Calculated properties

Within DFT-PBEsol, Bi3Te2S2 in C2/m is found to have a density of states within about 0.2 eV of the Fermi level of 0.410 states/eV per atom.

Zr2Mn in I4/mmm was studied in DFT-r2SCAN, where its density of states within about 0.2 eV of the Fermi level equals 1.128 states/eV per atom and its mean Fermi velocity equals 2.869 10⁵ m/s.

W3SeS in Cmcm (on the lattice of Nb3SeS) was studied in r²SCAN+D3(BJ) (remark: doubtful), where its density of states within about 0.2 eV of the Fermi level equals 0.899 states/eV per atom.

Within HSEsol, ScRh4In3 in R-3m (sheared by +2.25% between the [1-100] and [0001] axes) (remark: doubtful: the average over energy may be far from the value at the Fermi level itself, and can even change the other way) is found to have a density of states within about 0.2 eV of the Fermi level of 0.285 states/eV per atom.

SrAu2Ga2 in P4/nmm (pressure: 4 GPa) was studied in MS-PBEl, where its density of states within about 0.2 eV of the Fermi level equals 0.411 states/eV per atom.

HoCo3B2 in P6/mmm was studied in PBEsol+SOC (remark: doubtful), where its density of states within about 0.2 eV of the Fermi level equals 1.138 states/eV per atom.

Ni2Au2In3Sn in Pmm2 was studied in SOGGA, where its density of states within about 0.2 eV of the Fermi level equals 0.423 states/eV per atom.

PtCo4Ni3 in Pmm2 (-2% (010) biaxial strain) was studied in DFT-r2SCAN, where its density of states within about 0.2 eV of the Fermi level equals 0.854 states/eV per atom, its spin polarisation near the Fermi level equals -67.83 % and its largest spin moment on one atom equals 1.955 μB.

Y3PtLi2 in P-3m1 (lattice fixed to that of Y3PtZn2) was studied in TASK, where its density of states within about 0.2 eV of the Fermi level equals 0.518 states/eV per atom.

Within BEEF-vdW, IrNiSi in P4/nmm (pressure: 3 GPa) is found to have a density of states within about 0.2 eV of the Fermi level of 0.806 states/eV per atom.

TiNbRu2Co2 in Imm2 ((010) plane strained biaxially by +2.25%, remaining dimensions unchanged) was studied in DFT-r2SCAN, where its density of states within about 0.2 eV of the Fermi level equals 1.233 states/eV per atom, its energy relative to the unstrained cell equals 22.48 meV/atom and its mean in-plane stress, positive in tension equals 11.02 GPa.

MgNi6Ga in P4/mmm was studied in TASK, where its density of states within about 0.2 eV of the Fermi level equals 0.686 states/eV per atom, its spin polarisation near the Fermi level equals -71.06 % and its largest spin moment on one atom equals 0.464 μB.

Within BEEF-vdW, VRh in P4/mmm is found to have a density of states within about 0.2 eV of the Fermi level of 1.159 states/eV per atom and a mean Fermi velocity of 4.184 10⁵ m/s.

Nb3C2 in P4/mbm was studied in r²SCAN+SOC, where its density of states within about 0.2 eV of the Fermi level equals 0.437 states/eV per atom.

Within SOGGA, HfNbCPb in P-3m1 is found to have a density of states within about 0.2 eV of the Fermi level of 0.402 states/eV per atom.

Ba2FePbS6 in P4/mmm was studied in DFT-r2SCAN, where its density of states within about 0.2 eV of the Fermi level equals 0.518 states/eV per atom, its spin polarisation near the Fermi level equals -20.07 % and its largest spin moment on one atom equals 3.198 μB.

Within MS2, VNi2Ga in P4/mmm is found to have a density of states within about 0.2 eV of the Fermi level of 0.899 states/eV per atom and a mean Fermi velocity of 3.100 10⁵ m/s.

LuMn2Sn2 in I4/mmm was studied in DFT-PBEsol (remark: not the ground state), where its density of states within about 0.2 eV of the Fermi level equals 0.651 states/eV per atom, its spin polarisation near the Fermi level equals -21.40 % and its largest spin moment on one atom equals 2.446 μB.

Within r²SCAN+rVV10, LuFeGe2 in Cmcm (-4.5% (001) biaxial strain) is found to have a density of states within about 0.2 eV of the Fermi level of 0.774 states/eV per atom, an energy relative to the unstrained cell of 21.06 meV/atom and a mean in-plane stress, positive in tension of -5.162 GPa.

Within HSE12s, WCo2Cu in I4/mmm is found to have a density of states within about 0.2 eV of the Fermi level of 0.401 states/eV per atom and a mean Fermi velocity of 5.425 10⁵ m/s.

Within DFT-PBEsol, Cu3GeTe4 in I-42m is found to have a density of states within about 0.2 eV of the Fermi level of 0.420 states/eV per atom.

Within DFT-PBEsol, Pb3HgTe4 in P4/mmm (at 8 GPa) (remark: doubtful: the average over energy may be far from the value at the Fermi level itself, and can even change the other way) is found to have a density of states within about 0.2 eV of the Fermi level of 0.276 states/eV per atom.

Hf2NbSe2Te4 in P3m1 (+3% (0001) biaxial strain) was studied in MN12-SX, where its density of states within about 0.2 eV of the Fermi level equals 0.245 states/eV per atom.

Within BEEF-vdW, Rh4Ir in R-3m is found to have a density of states within about 0.2 eV of the Fermi level of 1.239 states/eV per atom.

InLaPd2 in R-3m was studied in DFT-PBEsol, where its density of states within about 0.2 eV of the Fermi level equals 0.529 states/eV per atom and its mean Fermi velocity equals 5.729 10⁵ m/s.

Hf3Sc3CoSb2 in P-62m was studied in DFT-PBEsol, where its density of states within about 0.2 eV of the Fermi level equals 1.285 states/eV per atom, its shear modulus (Hill average) equals 50.48 GPa, its Young's modulus (Hill average) equals 129.8 GPa, its elastic constant C11 equals 171.7 GPa, its elastic constant C12 equals 89.19 GPa and its elastic constant C13 equals 68.23 GPa.

LaYSbBi in R3m (+1% [11-20] uniaxial strain) was studied in DFT-HSE06, where its density of states within about 0.2 eV of the Fermi level equals 0.095 states/eV per atom, its energy relative to the unstrained cell equals 0.735 meV/atom and its uniaxial stress, positive in tension equals 0.712 GPa.

Pd2CuIn in P4/mmm (-1% (110) biaxial strain) was studied in WC, where its density of states within about 0.2 eV of the Fermi level equals 0.209 states/eV per atom and its mean Fermi velocity equals 6.121 10⁵ m/s.

Sr5Ag in P4/mmm (-2% (100) biaxial strain) was studied in DFT-r2SCAN, where its density of states within about 0.2 eV of the Fermi level equals 1.003 states/eV per atom, its energy relative to the unstrained cell equals 4.294 meV/atom and its mean in-plane stress, positive in tension equals -0.821 GPa.

Within TPSS, Pd2Si in P63/mmc (pressure: 15 GPa) is found to have a density of states within about 0.2 eV of the Fermi level of 0.408 states/eV per atom.

Within DFT-PBEsol, LaPd5 in F-43m (lattice fixed to that of LaCu5) is found to have a density of states within about 0.2 eV of the Fermi level of 0.714 states/eV per atom, a shear modulus (Hill average) of 86.64 GPa, a Young's modulus (Hill average) of 237.8 GPa, an elastic constant C11 of 400.2 GPa, an elastic constant C12 of 265.8 GPa and an elastic constant C44 of 102.7 GPa.

BiTe in Fm-3m (+0.75% biaxial strain in the (001) plane) was studied in DFT-HSE06, where its density of states within about 0.2 eV of the Fermi level equals 0.753 states/eV per atom and its mean Fermi velocity equals 12.64 10⁵ m/s.